Computed values

## C9H17NO4 [P2_1]
r²SCAN+rVV10 shifted to the HSE06 gap results
n_∞: 1.59
high-frequency relative permittivity: 2.53
589 nm refractive index: 1.60
zero-frequency electronic birefringence Δn(0): 0.007
Δn(589 nm): 0.007
constringence: 73

## Rb(H2SeO3)(HSeO3) [P2_12_12_1]
r2SCAN results
K/μ: 1.76
speed of sound (longitudinal): 3.10 km s⁻¹
transverse sound velocity: 1.76 km s⁻¹
average sound velocity: 1.96 km s⁻¹
Debye temperature T_D: 243 K
glass limit of κ_lat: 0.64 W/(m K)

## C22H28N2O4 [P-1]
r²SCAN with spin–orbit coupling results
r²SCAN energy gap with spin-orbit interaction: 2.72 eV

## YMg2Pd3 [P4/mmm]
r2SCAN results
absorption cross section per unit volume of a small sphere in water from 400 to 700 nm: 31 μm²/μm³
absorption cross section per unit volume of a small sphere in water from 700 to 1350 nm: 4.5 μm²/μm³